formula  space group  case  functional  remark  result
amorphous HfO2 with 6.7 OH per 100 Å² of surface  -  reaction O-H* + HfCpCl3 → O-HfCl3* + CpH (HfCpCl3 = trichloro(cyclopentadienyl)hafnium) at a full inhibitor layer of (dimethylamino)trimethylsilane (bound by SiMe3(NMe2) + H* → SiC3H9* + C2H7N; 2.5 per nm²), supercell area 1.19 nm², p_gas = 10 Pa  transition-state theory on optB88-vdW//r²SCAN+rVV10  not checked against measurements; one patch of a glass that a learned potential made; with estimated vibrations  log10 of the net rate per site in s⁻¹ at 150 °C, ignoring competing reactions -10.8; log10 of the net rate per site in s⁻¹ at 250 °C, ignoring competing reactions -9.1; log10 of the net rate per site in s⁻¹ at 350 °C, ignoring competing reactions -8.0
β-Si3N4(0001) with 6.0 OH and 6.0 NH per nm²  -  (ethylcyclopentadienyl)(pyrrolyl)ruthenium adsorbed, 1.50 nm² cell, gas at 10 Pa  transition-state theory on ωB97M-V//r²SCAN+rVV10  not checked against measurements; the slab has a lower form  log10(equilibrium coverage) of the molecularly adsorbed species at 250 °C, as a fraction of sites and with reactions neglected -4.7
amorphous InGaZnO_x (In/Ga/Zn molar ratio 5/1/6)  -  random atom, no defects  LAK ΔSCF on r²SCAN geometries  not checked against measurements; a learned potential made the glass  average Ga 2p chemical shift from the mean gallium binding energy in the defect-free film (8 sites) -0.04 eV; minimum ΔEB(Ga 2p) over 8 sites, referenced to the mean for Ga in the defect-free film -0.19 eV; maximum ΔEB(Ga 2p) over 8 sites, referenced to the mean for Ga in the defect-free film 0.18 eV; dispersion (1 s.d.) of gallium 2p core-level shifts among 8 sites 0.15 eV; mean Ga 2p binding energy of the 5 sites bound to 4 O minus that of all Ga atoms in the defect-free film -0.06 eV; mean Ga 2p binding energy of the 3 sites bound to 5 O minus that of all Ga atoms in the defect-free film -0.01 eV
Sc single atom + V_S(top) in free-standing 1H-WS2 monolayer  -  -  RPBE on r²SCAN+rVV10 geometries  not checked against measurements  penetration barrier from above, relative to the landing site 6.59 eV; permeation barrier through the sheet from the lower side, relative to the adsorption site where the atom lands 4.31 eV
gaseous RuH2  -  name: ruthenium dihydride  PBE0-D3(BJ)//ωB97X-D3(BJ)  the singlet is spin-contaminated, so the true gap is probably about twice this  electronic energy difference (singlet minus triplet) 0.35 eV
Ru2Al3  I4/mmm  Cl interstitial (Cl_i), ground-state configuration, Cl adjacent to 2 Al and 4 Ru  r2SCAN meta-GGA  -  minimum Cl-Al distance 2.17 Å; minimum Cl-Ru distance 2.27 Å; separation of the chlorine atom from the closest ideal Cl-neighboring aluminum lattice site 1.54 Å
wurtzite ZnO  P63mc  Se on O's site, charge +2  r2SCAN meta-GGA  -  Bader charge of one O atom 1.9 Å from the defect center -1.08 e; Bader charge of one Zn atom 2.4 Å from the defect center 1.18 e; mean Bader charge per atom for 2 Zn atoms lying 2.5 Å from the defect center 1.19 e; Bader charge of one Zn atom 2.6 Å from the defect center 1.25 e; Bader charge of one O atom 3.1 Å from the defect center -1.26 e; Bader charge of one O atom 3.2 Å from the defect center -1.26 e
Ge–Se pair (neutral atoms, isolated)  -  screened-to-unscreened ratio of the internuclear potential, for the lowest state found  scalar-relativistic r²SCAN  not checked against measurements  φ(r = 0.6 Å) 0.0372; φ(r = 0.7 Å) 0.0248; φ(r = 0.8 Å) 0.0160; φ(r = 0.9 Å) 0.0107; φ(r = 1 Å) 0.00730; φ(r = 1.1 Å) 0.00505
HfZrO4  P-1  interstitial Si, an ordered alloy, in the growth that favours it most, with chemical potentials relative to the elements of -0.02 eV for Si  r²SCAN with HSE06 band edges  a lower state may be missing; an unsure finite-size correction; not checked against measurements  defect formation energy at the valence band maximum (q = +4) -10.38 eV; defect formation energy at the valence band maximum (q = +3) -6.40 eV; formation energy for EF in the middle of the band gap 0.37 eV
elementary step COOH* + * → CO* + OH* on Ir(211)  -  -  harmonic transition-state theory on rev-vdW-DF2  this method missed its lab check on barriers  200 °C forward rate constant, log10(k/s⁻¹) 9.3; 300 °C forward rate constant, log10(k/s⁻¹) 10.0; 400 °C forward rate constant, log10(k/s⁻¹) 10.6; lg(k_rev/s⁻¹) at 300 °C, site-normalised, unit coverages 0.1
gaseous Rh(C5Me5)(C2H4)  -  name: (ethylene)(pentamethylcyclopentadienyl)rhodium  ωB97M-V//ωB97X-D3(BJ)  not checked against measurements  vertical ionization potential 6.32 eV; adiabatic ionization energy 5.93 eV; vertical electron affinity 0.30 eV; electron affinity E(optimized neutral) − E(optimized anion) 0.78 eV; vertical detachment energy (VDE) of the anion 1.10 eV
amorphous In-Ga-Zn oxide (In:Ga:Zn = 1:3:2)  -  O atom (bonded to 1 In, 1 Ga and 2 Zn at 1.83 to 2.30 Å), defect-free, quenched sample 5  r2SCAN meta-GGA  such values missed their lab check; a learned potential made the glass  NQCC C_Q for ¹⁷O -3.21 MHz; EFG asymmetry parameter η 0.42